Calculated properties

At the r2SCAN+rVV10 level, non-polar orthorhombic HfO2 (space group Pbcn) co-doped with 9.38 cat.% Y and 9.38 cat.% V (zero pressure, one Hf26Y3V3O64 SQS) shows a cell volume divided by the number of cation sites of 35.94 Å^3.
At the HSE06 level, the complex formed by F replacing O and Ga replacing Zr (F_O–Ga_Zr) in baddeleyite (ZrO2) (charge +1, spin 1/2, on the O site with 3 Zr at a mean 2.09 Å, about C1 symmetry, nucleus: Zr with 7 O at 2.04 to 2.33 Å, 2.33 Å from the atom with the most spin) (remark: a lower, rearranged state exists; the isotropic part is numerically unsure by about 3 MHz; the isotropic part lacks core polarization) shows a ⁹¹Zr isotropic hyperfine coupling constant of 7.30 MHz.